Calculated properties

Formula; Case; Functional; Remark; Result
amorphous indium-zinc oxide (1:3 In:Zn); "O atom (of a hydroxyl; neighbours Zn at 2.06 Å (which has 4 O), In at 2.16 Å (5 O), In at 2.30 Å (6 O); H at 1.019 Å; 1.02 Å from the defect) at interstitial H (charge +1; as a hydroxyl; nearest metals Zn at 2.3 Å, Zn at 2.4 Å, In at 2.6 Å, In at 2.8 Å and In at 2.9 Å), 1 eV line broadening, absolute energy scale set by the measured peak of ZnO"; LAK with a full core hole on r2SCAN geometries; "not checked against measurements; a learned potential made the glass"; "O K-edge absorption intensity at the top of peak 1 of 2 (as a cross section) 0.84 Mb; cross section at the 2nd of 2 maxima in the O K-edge NEXAFS 1.48 Mb"
gas-phase protolysis Ru(C2H5)Cp(CO)2 + H2O2 → Ru(OOH)Cp(CO)2 + C2H6; -; ωB97M-V//ωB97X-D3(BJ); this method missed its lab check on activation energies; TS enthalpy at 298 K relative to separated reactants (singlet pathway, step 1 of 2) 155.5 kJ/mol
MgSiO3 with an amorphous structure; one H2O molecule, min.-energy site, 1 cell, d(center–nearest atom) = 2.52 Å in pristine glass, min. contact d(H···O) = 1.73 Å; rev-vdW-DF2 on r2SCAN+rVV10 geometries; "not checked against measurements; a learned potential made the glass; for the intact gas, which may also react with the glass"; solution energy E_sol (gas-phase reference, negative = bound) -1.32 eV
α-cristobalite SiO2(101) with 4.9 single silanols per nm²; "reaction O-GeCl3* + NH3 → O-GeCl2(NH2)* + HCl (co-reactant's ligand exchange; following O-H* + GeCl4 → O-GeCl3* + HCl; the grafted Ge is bonded to one O of the surface), 1.63 nm² cell"; HSE06-D3(BJ)//r2SCAN+rVV10 with a CCSD(T) cluster correction; r2SCAN+rVV10 missed its lab check on barriers; "Ea (from the adsorbed state) 0.86 eV; relative energy of the TS (separated reactants = 0) 0.14 eV; reverse activation energy relative to the adsorbed products 0.38 eV; largest energy rise from any state to any later state along the reaction coordinate, including product desorption 0.88 eV"